Computed values

We ran r2SCAN on tetragonal CoRuGa₂ (P4/mmm, No. 123) and found that its average Co Bader charge is -0.25 e, its average Ru Bader charge is -0.63 e and its average Ga Bader charge is 0.44 e.

We ran r2SCAN on SrNiRhGe2 (P4/nmm) and found that its CIE 1976 lightness is 78, its a* value is 2, its colour coordinate b* is 8 and its CIELAB chroma is 9.

When rhombohedral LaHfAs₂ (R3̄m, No. 166) is calculated with r2SCAN, the density of states at the Fermi energy including spin-orbit interaction is 0.40 per eV per atom.

When hexagonal Co₅CuGe₃ (P6₃/mcm, No. 193) is calculated with r2SCAN, the nearest-neighbour bond length d(Co–Ge) is 2.32 Å, the distance between nearest cobalt atoms is 2.46 Å and the distance between nearest copper atoms is 2.46 Å.

When monoclinic BaTi(AsO₄)₂ (C2/m, No. 12) is calculated with r2SCAN, the elastic stiffness constant C44 is 43.9 GPa, the elastic stiffness constant C55 is 37.8 GPa, the elastic stiffness constant C66 is 43.3 GPa, the elastic stiffness constant C15 is -17.6 GPa, the elastic stiffness constant C25 is -16.6 GPa and the elastic stiffness constant C35 is -14.1 GPa.

When orthorhombic Fe₄RhAl₅ (Pmmm, No. 47) is calculated with r2SCAN (remark: metallic, and in good metals electrons carry most of the heat), the bulk modulus divided by modulus of rigidity is 1.64, the longitudinal sound velocity v_L is 6.58 km/s, the transverse elastic wave velocity v_t is 3.82 km/s, the Debye-averaged speed of sound is 4.24 km/s, the Debye temperature θ_D is 541 K and the minimum lattice thermal conductivity is 1.5 W/m·K.

When Pt2As (C2/m) is calculated with r2SCAN, the CIE 1976 lightness is 80, the a* value is 2, the colour coordinate b* is 2 and the CIELAB chroma is 3.

When rhombohedral Nb₃Ru₄Ge (R3̄m, No. 166) is calculated with r2SCAN, the average Nb Bader charge is 1.16 e, the average Ru Bader charge is -0.89 e and the average Ge Bader charge is 0.07 e.

We ran r2SCAN+U+rVV10 on monoclinic NaTlFe₂Cl₈ (C2/m, No. 12) and found that its principal EFG component V_zz at the Fe site is -2.33 ×10²¹ V/m² and its (V_xx − V_yy)/V_zz at the Fe site is 0.27.

We ran r2SCAN+U on monoclinic Na₃Ca₂MoO₆ (C2/m, No. 12) and found that its principal EFG component V_zz at the Ca site is 2.69 ×10²¹ V/m², its (V_xx − V_yy)/V_zz at the Ca site is 0.13, its Ca quadrupolar coupling constant C_Q (absolute value) is 2.66 MHz, its highest nuclear quadrupole resonance frequency of calcium is 0.568 MHz, its principal EFG component V_zz at the Mo site is 4.62 ×10²¹ V/m² and its (V_xx − V_yy)/V_zz at the Mo site is 0.02.

We ran r2SCAN+rVV10 on rhombohedral HfHSeBr (R3m, No. 160) and found that its m_n* parallel to the (001) plane is 1.2 mₑ and its electron mass parallel to the c-axis is 0.47 mₑ.

We ran HSE06 on cubic CaPd₃S₄ (Pm3̄n, No. 223) and found that its calculated E_g is 0.00 eV.